## KCeI4 [C2/m]
r2SCAN+rVV10 results
layer spacing in the crystal: 6.82 Å
shortest contact between layers: 4.19 Å

## C13H9ClCu2N4 [P-1]
r2SCAN+rVV10 results
layer spacing in the crystal: 3.87 Å
shortest contact between layers: 2.29 Å

## C5H7N2O3PZn [P2_1/c]
r2SCAN+rVV10 results
layer spacing in the crystal: 10.30 Å
shortest contact between layers: 2.34 Å

## Nb5V3S20 [Cm]
r2SCAN+rVV10 results
layer spacing in the crystal: 7.99 Å
shortest contact between layers: 3.22 Å

## C6H8O4Zn [P-1]
r2SCAN+rVV10 results
layer spacing in the crystal: 10.91 Å
shortest contact between layers: 2.37 Å

## TaPtTe5 [Cmcm]
r2SCAN+rVV10 results
layer spacing in the crystal: 6.80 Å
shortest contact between layers: 4.01 Å

## SiP2 [Pnma]
r2SCAN+rVV10 results
layer spacing in the crystal: 7.07 Å
shortest contact between layers: 3.70 Å

## C3H6MnN4O4 [Pca2_1]
r2SCAN+rVV10 results
layer spacing in the crystal: 4.05 Å
shortest contact between layers: 1.72 Å